Task: estimate the PET-OMat-S (machine-learned potential) result for NiCo5 [No. 10] (in the NiCu5 lattice).
Answer: lowest zone-centre optic mode frequency (negative when imaginary) 109.9 cm^-1

Q: What does DFT-PBEsol give for CuAu2AgIn [No. 156]?
A: The lowest zone-centre optic mode frequency (negative when imaginary) is 48.70 cm^-1.

Q: What does DFT-PBEsol give for Zr3MoC2N2 [No. 187]?
A: The lowest zone-centre optic mode frequency (negative when imaginary) is 114.0 cm^-1, the phonon contribution to the basal-plane electrical resistivity at 300 K is 37.67 μΩ cm, the c-axis resistivity due to electron-phonon scattering at 300 K is 37.19 μΩ cm, the total EPC strength λ is 0.294 and the electron mean free path at 300 K is 8.827 nm.

Q: What does N12 give for TiTa2Mo [No. 123]?
A: The lowest zone-centre optic mode frequency (negative when imaginary) is 87.23 cm^-1.

Q: What does DFT (r2SCAN) give for stannite-type CuMn2InSe4 [I-42m] (-2.25% biaxial strain in the (001) plane, other dimensions held)?
A: The lowest zone-centre optic mode frequency (negative when imaginary) is 52.27 cm^-1.

Task: estimate the DFT (r2SCAN) result for MgZn3Te4 [P-43m] (+1.5% biaxial strain in the (110) plane).
Answer: lowest zone-centre optic mode frequency (negative when imaginary) 57.08 cm^-1, average high-frequency dielectric constant 7.061 and orientationally averaged refractive index in the long-wavelength limit 2.657

Q: What does hybrid DFT (HSE06) give for SrAuCuSi2 [No. 119]?
A: The lowest zone-centre optic mode frequency (negative when imaginary) is 73.79 cm^-1.

Q: What does DFT (r2SCAN) give for Ca4La4IrRu [I4/mmm] (-1% biaxial strain in the (001) plane)?
A: The lowest zone-centre optic mode frequency (negative when imaginary) is -43.34 cm^-1.

Task: estimate the hybrid DFT (HSE06) result for InAl3N2As2 [P3m1].
Answer: lowest zone-centre optic mode frequency (negative when imaginary) 52.25 cm^-1

Q: What does DFT-PBEsol give for Pt3Al [No. 225]?
A: The lowest zone-centre optic mode frequency (negative when imaginary) is 73.84 cm^-1.

Q: What does DFT-PBEsol give for chalcopyrite copper indium telluride ([110], [001] shear strain component = +3.6%)?
A: The lowest zone-centre optic mode frequency (negative when imaginary) is 47.92 cm^-1.

Task: estimate the rVV10 result for SiP [C2/m] (+3% uniaxial strain along [010], other dimensions held).
Answer: lowest zone-centre optic mode frequency (negative when imaginary) 93.80 cm^-1

Q: What does PET-OMat-S+D3(BJ) (machine-learned potential) give for WAlO4 [C2/m] (-0.5% biaxial strain in the (010) plane) (remark: doubtful)?
A: The lowest zone-centre optic mode frequency (negative when imaginary) is 148.0 cm^-1.

Q: What does DFT-PBEsol give for ordered Si0.5Ge0.5O2 [No. 1] (6 GPa)?
A: The lowest zone-centre optic mode frequency (negative when imaginary) is 88.16 cm^-1.

Task: estimate the DFT-PBEsol result for LaYO2Te [No. 107].
Answer: lowest zone-centre optic mode frequency (negative when imaginary) 73.88 cm^-1, average high-frequency dielectric constant 7.231, κl,avg (300 K) 6.516 W/m-K, κph(300 K) perpendicular to the c axis 8.142 W/m-K, Tr(κL)/3 at 300 K with zero isotopic mass variance 6.650 W/m-K and orientationally averaged refractive index in the long-wavelength limit 2.689

Task: estimate the DFT-PBEsol result for GeSiC [No. 156] (12 GPa).
Answer: lowest zone-centre optic mode frequency (negative when imaginary) 64.79 cm^-1

Task: estimate the DFT-PBEsol result for ordered Hf0.25Ti0.75Zn [No. 139].
Answer: lowest zone-centre optic mode frequency (negative when imaginary) 54.33 cm^-1

Q: What does DFT-PBEsol give for AgCdScSe3 [No. 8]?
A: The lowest zone-centre optic mode frequency (negative when imaginary) is 27.57 cm^-1.

Q: What does DFT-PBEsol give for HgP2 [P63/mmc]?
A: The lowest zone-centre optic mode frequency (negative when imaginary) is 17.33 cm^-1.

Q: What does hybrid DFT (HSE06) give for SnPt3Ge2 [P6/mmm]?
A: The lowest zone-centre optic mode frequency (negative when imaginary) is -27.71 cm^-1.

Task: estimate the hybrid DFT (HSE06) result for manganese monoxide [No. 131] (remark: not the ground state; doubtful).
Answer: lowest zone-centre optic mode frequency (negative when imaginary) 80.54 cm^-1

Task: estimate the SevenNet-0+D3(BJ) (machine-learned potential) result for zinc telluride [No. 181] (ε_biax = +2.4% in the (11-20) plane).
Answer: lowest zone-centre optic mode frequency (negative when imaginary) 34.08 cm^-1

Task: estimate the DFT-PBEsol result for La2Au3Ga [No. 25] (in the Sr2Au3Ga lattice).
Answer: lowest zone-centre optic mode frequency (negative when imaginary) 45.95 cm^-1

Q: What does DFT (r2SCAN) give for BaPtSe6 [P-1]?
A: The lowest zone-centre optic mode frequency (negative when imaginary) is 29.00 cm^-1.